DFT results

According to DFT-LDA, I_Se (site 3 of 3) in MoSSe in P3m1 (1 out of 12) (remark: doubtful: it includes the strain energy of another functional's geometry) has a substitution energy of 1.27 eV.
At the r2SCAN meta-GGA level, neutral Ru_Sr in SrRu₂IrGa₄ in R3̄m (32-atom supercell) shows a density of states within about 0.4 eV of the Fermi level of 0.586 states/eV per atom.
At the HSE06 hybrid DFT level, the Ag₅In₄ (010) surface in P1̄ (d_slab = 9.1 Å) (remark: doubtful: it includes the strain energy of another functional's geometry) shows a surface energy of 0.66 J/m².
At the TPSS level, Ga₄N₃P in I4̄2m shows a calculated widest gap near the Fermi level of 0.714 eV and a calculated gap between filled and empty levels of 0.714 eV.
According to HSE06 hybrid DFT, the (11-20) surface of ScZn2 in P6/mmm (6.4 Å film) has a density of states within about 0.2 eV of the Fermi level of 0.699 states/eV per atom.
At the DFT-LDA level, the Cd₄SnS₄Se (112̄0) surface in R3m (d_slab = 7.8 Å) shows an electron affinity of 4.51 eV.
At the r²SCAN-L level, a neutral Se vacancy (site 2 of 4) in WVS2Se2 in P1 (24-atom cell, from the pure elements) (remark: doubtful: it includes the strain energy of another functional's geometry) shows a formation energy of 2.42 eV.
At the PET-OMat-S (machine-learned potential) level, neutral V_Mg in Ca₄Mg in Cc (Ca-rich limit, 30-atom supercell) shows a formation energy of 0.57 eV.
At the MACE-MPA-0 (machine-learned potential) level, TiFeAs in P-62m shows a volume of 13.5 Å³ per atom.
According to PET-MAD-S 1.6 (machine-learned potential), Mo substituting for V in ZrV2B2 in I4/mmm (1 in 10) has a substitution energy of 0.29 eV.
According to WC, Cs₂TaBr₆ in P3̄m1 has a formation energy of -1.63 eV per atom.
According to r2SCAN meta-GGA, Ni substituting for Zn in stannite Cu2ZnGeS4 in I-42m (1 in 4) has a lattice constant a of 5.276 Å, a lattice constant c of 10.54 Å, a mean distance from the doped site to its 4 nearest neighbours of 2.247 Å and a change in volume per atom of -0.986 %.
According to mTASK, UV₂O₆ in C2/m (remark: doubtful) has a density of states within about 0.4 eV of the Fermi level of 0.319 states/eV per atom and a spin polarisation near the Fermi level of 100 %.
According to r2SCAN meta-GGA, a neutral Ni-on-Mg antisite (next to 10 Mg, 1 Ni and 1 Sn) in Mg14NiSn in P-6m2 (32-atom cell, from the pure elements) has a formation energy of 0.46 eV.
According to r2SCAN meta-GGA, Mg_Fe in Heusler FeCo₂Ge (1 out of 8) has a density of states within about 0.4 eV of the Fermi level of 0.191 states/eV per atom, a spin polarisation near the Fermi level of 68.37 %, a net spin moment of the cell of 42 μB and a largest spin moment on one atom of 3.091 μB.
According to PET-OMat-S (machine-learned potential), the (100) surface of Hg3STe2 in I-4m2 (6.7 Å film) has a surface energy of 0.12 J/m².
According to DFT (PBEsol), La4PdPSeS in P2/m has a calculated band gap of 0.00 eV.
At the HSE06 hybrid DFT level, the PbCd₂SeTe₂ (010) surface in Cm (d_slab = 11.3 Å) shows a calculated band gap of 1.96 eV.
At the DFT (PBEsol) level, a slab cut parallel to the (110) plane of MgZrNi₂ (around 9 angstroms thick, outermost magnesium swapped out for zinc) shows a density of states within about 0.2 eV of the Fermi level of 0.717 states/eV per atom.
At the DFT (PBEsol) level, AsNbO₄ in P1̄ shows a calculated widest gap near the Fermi level of 2.562 eV and a calculated gap between filled and empty levels of 2.562 eV.
At the rev-vdW-DF2 level, ordered GaTe₀.₂₅Se₀.₅S₀.₂₅ in P2/m shows a hole mass (harmonic mean over directions) of 0.218 m_e.
At the r2SCAN meta-GGA level, the CsSrBr₃ (112̄0) surface in R3c (d_slab = 16.7 Å) shows an electron affinity of 1.98 eV.
According to rigid-ion Morse (force field), CaGe4O9 in C2 has a volume of 12.8 Å³ per atom.
At the vdW-DF-cx level, the (11-20) surface of Ca2Cu3 in P-3m1 (8.2 Å film) shows a surface energy of 1.17 J/m².